Simulation summary

With DFT (r2SCAN), we obtain for orthorhombic BaZnOSe (Cmcm) an electron band mass of 0.23 mₑ. Calculations on cubic NiCu (Pm3̄m) with AM05 yield a net spin moment of 0.11 μB per atom. Calculations on tetragonal Sc₂AuAg (P4/mmm) with OFR2 yield a ΔHf of -0.56 eV/atom. Calculations on rhombohedral Ga₃AlP₃Sb (R3m) with GAM yield a frequency of the lowest Γ-point optical mode (negative values denote imaginary frequencies) of 49.17 cm-1. With DFT (LDA), we obtain for CuMoO4-III (P-1) (remark: not the ground state) a DOS within ~0.4 eV of EF of 0.374 states/eV per atom and a maximum atom-resolved spin moment of 0.000 Bohr magnetons. Calculations on TlSe-type InGaTe2 (I4/mcm) (+1% biaxial strain in the (110) plane) with DFT (r2SCAN) yield a cell parameter a of 8.554 Å, a c of 6.853 Å, a ρ of 5.825 g/cm³, an average distance from each atom to its closest neighbor of 2.849 Å, a minimum first-shell distance around In of 3.426 Å and a maximum first-shell bond length around indium of 3.630 Å. With DFT (r2SCAN), we obtain for cubic SrCa₃Cu (Pm3̄m) a λep of 0.184 and a mean free path le of conduction electrons at 300 K of 12.67 nm. Calculations on hexagonal ordered Ge₀.₇₅Si₀.₂₅C (P6̄m2) with rev-vdW-DF2 yield a calculated band gap of 1.37 eV. With DFT (r2SCAN), we obtain for Zr4PtAg (P4/mmm) a c-axis resistivity–mean free path product of 35.93 10⁻¹⁶ Ω m². Calculations on CsI2 (C2/m) (-2% biaxial strain in the (100) plane) with DFT (LDA) yield a total energy per atom referenced to zero strain of 3.151 meV per atom and an average in-plane stress (σxx + σyy)/2 (tensile > 0) of -0.535 GPa. Calculations on orthorhombic Hf₂ZrN (Cmmm) with MACE-MPA-0 (machine-learned potential) (remark: without LO-TO splitting) yield a highest Γ-point phonon frequency of 401 cm-1. With DFT-PBEsol, we obtain for triclinic MgZnSi₂Sb₃P (P1) a frequency of the lowest Γ-point optical mode (negative values denote imaginary frequencies) of 51.71 cm-1. With SCAN, we obtain for trigonal In₅GaP₆ (P31m) a calculated minimum direct energy gap of 1.073 eV. With HSE06+BSE, we obtain for KAcSeTe (R3m) an exciton binding energy (lowest direct state) of 0.435 eV, an EX (lowest bright state) of 2.702 eV and a refractive index at λ = 589 nm from the Bethe–Salpeter equation of 2.729. Calculations on tetragonal BaGa₂Se₄ (I4/m) with MACE-MPA-0 (machine-learned potential) yield an elastic stiffness coefficient c44 of 2.01 GPa and a VRH Poisson's ratio of 0.349. Calculations on GaAlB2P4 (Pm) (-2.4% biaxial strain in the (100) plane, other dimensions held) with DFT (LDA) yield a total energy per atom referenced to zero strain of 17.83 meV per atom and an average in-plane stress (σxx + σyy)/2 (tensile > 0) of -8.118 GPa. Calculations on Cu3Au-type VIr₃ with DFT-PBEsol yield an elastic stiffness coefficient c44 of 288.2 GPa, a VRH Poisson's ratio of 0.230, a polycrystalline P-wave velocity of 5.933 km/s, a transverse elastic wave velocity in the polycrystal of 3.512 km/s and a θD from elastic constants of 484.3 K. Calculations on trigonal Co₇Al₂ (P3̄m1) with PET-OMat-S (machine-learned potential) yield an average volume per atom of 11.4 A^3/atom. With DFT-PBEsol, we obtain for rhombohedral BaAgCl₆ (R3̄m) a frequency of the lowest Γ-point optical mode (negative values denote imaginary frequencies) of 30.06 cm-1. Calculations on orthorhombic Mg₂CdZnO₄ (Pmmm) with rVV10 yield a directional harmonic mean hole mass ⟨1/mh*⟩⁻¹ of 0.841 mₑ, a GH of 72.50 GPa, an aggregate Young's modulus Y (VRH) of 186.7 GPa, a VRH Poisson's ratio of 0.288 and a polycrystalline P-wave velocity of 6.660 km/s. Calculations on rhombohedral SnBiSe₃ (R3̄) with r2SCAN+rVV10 (remark: doubtful: the gap is so narrow that the bands may be inverted) yield a directional harmonic mean hole mass ⟨1/mh*⟩⁻¹ of 0.238 mₑ. With DD-r2SCANH, we obtain for tetragonal ordered Mg₀.₅Hg₀.₅Se (I4̄2d) (uniaxial strain ε = -2% along [001]) a calculated minimum direct energy gap of 1.968 eV. With MACE-MPA-0 (machine-learned potential), we obtain for tetragonal Ba₂Mg₂P₂O (I4/mmm) (remark: without LO-TO splitting) a highest Γ-point phonon frequency of 274 cm-1. Calculations on orthorhombic Ba₂SnO₄ (Fddd) with DFT (r2SCAN) yield a ρ of 5.374 g/cm³, an average distance from each atom to its closest neighbor of 2.161 Å, a cell parameter a of 7.127 Å, a b of 11.36 Å, a c of 13.96 Å and a Sn-site bond length averaged over the 4 nearest neighbours of 1.967 Å. In experiments on Ba2SnO4 (I4/mmm), the density is 6.4 g/cm³ (nanostructure, experimental, nanocrystalline powder, hydrostatic in toluene). Calculations on MgZn2Se3 (P-3m1) with r2SCAN+D3(BJ) yield a calculated minimum direct energy gap of 0.900 eV. Calculations on monoclinic ScTeBr (C2/m) with MACE-MPA-0+D3(BJ) (machine-learned potential) yield a frequency of the lowest Γ-point optical mode (negative values denote imaginary frequencies) of 41.78 cm-1. Calculations on Mn (R-3m) (-2% biaxial strain in the (0001) plane) with DFT (r2SCAN) (remark: without LO-TO splitting) yield a highest Γ-point phonon frequency of 285 cm-1. With PET-MAD-S 1.6 (machine-learned potential), we obtain for orthorhombic La₃Ti₃Al₂C₂ (Fmmm) a GH of 41.91 GPa, an aggregate Young's modulus Y (VRH) of 106.6 GPa, a maximum zone-centre phonon frequency ω_max of the modelled cell of 513.9 cm-1, a VRH Poisson's ratio of 0.272, a polycrystalline P-wave velocity of 5.165 km/s and a transverse elastic wave velocity in the polycrystal of 2.891 km/s. With mTASK, we obtain for trigonal Cs₃LiMoWO₈ (P3m1) (remark: doubtful) an electron band mass of 5.86 mₑ. With DFT-PBEsol, we obtain for tetragonal Ti₂TaVGe₂ (P4̄m2) a calculated band gap of 0.00 eV. With vdW-DF-cx, we obtain for trigonal BaScMg₂In₂ (P3̄m1) a DOS within ~0.2 eV of EF of 0.663 states/eV per atom. With PET-OMat-S (machine-learned potential), we obtain for triclinic LuMoO₄Cl (P1̄) (biaxial ε∥ = +2%, (001) plane) a total energy per atom referenced to zero strain of 6.155 meV per atom and an average in-plane stress (σxx + σyy)/2 (tensile > 0) of 2.735 GPa.